ordered Cs$_{0.5}$Rb$_{0.5}$H (11$\bar{2}$0) [R$\bar{3}$m, #166], 8.6 Å thick film by PBE+D4 -> ionization potential 3.0 eV
rutile TiO2 [P42/mnm], (100) surface, 6.9 Å film by HSEsol -> electron affinity 5.2 eV [lab value: TiO2 (rutile, P42/mnm): electron affinity = 3.9 eV (approximate)]